amorphous InGaZnO4 of low density (4.75 g/cm³), O atom (neighbours Ga at 1.83 Å (which has 4 O), Zn at 1.98 Å (4 O), In at 2.18 Å (3 O); 3.72 Å from the defect) at an O vacancy (charge 0; the missing O was bonded to 3 In; nearest metals In at 1.9 Å, In at 2.0 Å, In at 3.0 Å, Zn at 3.3 Å and In at 3.6 Å)
functional: LAK ΔSCF on r2SCAN geometries
remark: not checked against measurements; a learned potential made the glass
ΔBE(O 1s) relative to the O mean in the defect-free film: -0.51 eV

amorphous HfO2 between TiN(001) electrodes, O atom (bonded to 1 Al at 1.84 Å and 2 Hf at 2.01 to 2.15 Å; bonded to the added Al; 4.4 Å into the amorphous HfO2 from the electrode's outer plane) at Al on N's site (2.6 Å into the amorphous HfO2 from the electrode's outer plane) in a stack
functional: r2SCAN ΔSCF
remark: atoms' shifts narrowly missed their lab check; one small model of the interface; the stack has a lower, rebuilt form; includes a wider rearrangement of the stack; atoms move off their sites
ΔBE (O 1s, same atom, with defect minus without): 1.22 eV